DFT results

1. trigonal B2AlP2As [P3m1, #156], uniaxially strained by +1.2% along [0001]: GGA-PBE strain averaged over the two transverse directions -0.188 %
2. CdSnP2 [R3m], -0.75% uniaxial strain along [0001]: GGA-PBEsol strain averaged over the two transverse directions 0.175 %
3. orthorhombic GaInN2 [Pmc21, #26], uniaxially strained by -1.5% along [001]: GGA-PBE (remark: doubtful) strain averaged over the two transverse directions 0.431 %
4. PdCoOSe [R3m], -0.75% uniaxial strain along [0001]: GGA-PBEsol strain averaged over the two transverse directions 0.365 %
5. hexagonal CdTe, uniaxially strained by -1% along [0001]: GGA-PBE strain averaged over the two transverse directions 0.280 %
6. trigonal Sc2YN3 [P-3m1, #164], uniaxially strained by +0.8% along [1-100]: GGA-PBE strain averaged over the two transverse directions -0.157 %
7. trigonal Zn3Cd2Mg3O8 [P3m1, #156], uniaxially strained by -3% along [1-100]: GGA-PBE strain averaged over the two transverse directions 1.015 %
8. RbGaCuN2 [P-4m2], +2% uniaxial strain along [001]: LDA (remark: doubtful) strain averaged over the two transverse directions -0.575 %